Task: estimate the r2SCAN meta-GGA result for rhombohedral MnFeCo4Ga2 (space group R-3m).
Answer: E_form -0.24 eV per atom

Task: estimate the r2SCAN meta-GGA result for orthorhombic Rb2AsF5 (space group Cmcm).
Answer: E_form -2.69 eV per atom

Q: What does r2SCAN meta-GGA give for Ca2MnTcN4 (space group Pmmn)?
A: The E_form is -0.78 eV per atom.

Q: What does r2SCAN+rVV10 give for rhombohedral GaC3NH12 (space group R3m)?
A: The E_form is -0.12 eV per atom.

Q: What does r2SCAN+rVV10 give for Na2InNpCl6 (space group R3)?
A: The E_form is -2.00 eV per atom.

Q: What does r2SCAN meta-GGA give for rhombohedral Sc8CAs3S3 (space group R-3m)?
A: The E_form is -1.58 eV per atom.

Task: estimate the r2SCAN meta-GGA result for Ba2Rh5Si4 (space group Fmmm).
Answer: E_form -0.85 eV per atom

Q: What does r2SCAN meta-GGA give for hexagonal Zr3Ni4Ge2 (space group P-62m)?
A: The E_form is -0.65 eV per atom.

Task: estimate the r2SCAN meta-GGA result for monoclinic Zr2Se2S (space group C2/c).
Answer: E_form -1.63 eV per atom

Task: estimate the r2SCAN meta-GGA result for hexagonal Sm3CuGeS7 (space group P63).
Answer: E_form -1.71 eV per atom

Q: What does r2SCAN meta-GGA give for K6O(PO4)Cl (space group F-43m)?
A: The E_form is -2.02 eV per atom.

Q: What does r2SCAN+rVV10 give for monoclinic C2H3N5O2 (space group P21/c)?
A: The E_form is 0.05 eV per atom.

Q: What does r2SCAN meta-GGA give for Ti6FeIn2 (space group Amm2)?
A: The E_form is -0.15 eV per atom.

Q: What does r2SCAN meta-GGA give for inverse Heusler Fe2RuSi?
A: The E_form is -0.32 eV per atom.

Task: estimate the r2SCAN meta-GGA result for hexagonal Ta4Rh3 (space group P6/mmm).
Answer: E_form -0.41 eV per atom

Q: What does r2SCAN meta-GGA give for rhombohedral Na4Mn3ZrSe8 (space group R-3m)?
A: The E_form is -1.19 eV per atom.